We ran r2SCAN+rVV10 on a freestanding ZrO2 membrane with (011) faces and 8 cation layers, derived from the centrosymmetric Pbcn polymorph (3 adsorbed H2O per face per 38 Å² surface unit cell, indices based on a 5.0 × 5.6 × 5.2 Å unit cell) (remark: not checked against measurements; the Pbcn crystal isn't quite a minimum; sensitive to the arrangement of H) and found that its mean bond length in cation plane 1 from the higher-E_vac surface is 2.123 Å, its mean bond length in cation plane 2 from the higher-E_vac surface is 2.109 Å, its mean bond length in cation plane 3 from the higher-E_vac surface is 2.097 Å, its mean bond length in cation plane 4 from the higher-E_vac surface is 2.098 Å, its mean bond length in cation plane 5 from the higher-E_vac surface is 2.098 Å and its mean bond length in cation plane 6 from the higher-E_vac surface is 2.098 Å.
When a free-standing HfO2 slab (parent phase: monoclinic P21/c, orientation: (-101), cation layers: 8) (surface loading of 1 H2O for every 35 Å² of each face) is calculated with r2SCAN+rVV10 (remark: not checked against measurements), the mean metal–ligand bond distance ⟨d⟩ in metal layer 1 numbered from the surface and averaged over the two faces is 2.084 Å, the mean metal–ligand bond distance ⟨d⟩ in metal layer 2 numbered from the surface and averaged over the two faces is 2.125 Å, the mean metal–ligand bond distance ⟨d⟩ in metal layer 3 numbered from the surface and averaged over the two faces is 2.126 Å and the mean metal–ligand bond distance ⟨d⟩ in metal layer 4 numbered from the surface and averaged over the two faces is 2.125 Å.
We ran r2SCAN+rVV10 on a free-standing Hf0.5Zr0.5O2 slab (parent phase: monoclinic P21/c, orientation: (111), cation layers: 2) (alternating Hf and Zr planes, in-plane lattice parameters relaxed, as-cut areas used, clean surfaces) (remark: not checked against measurements; the film left that phase as it relaxed, and what it became depends on the search) and found that its mean metal–ligand bond distance ⟨d⟩ in metal layer 1 numbered from the surface and averaged over the two faces is 2.148 Å.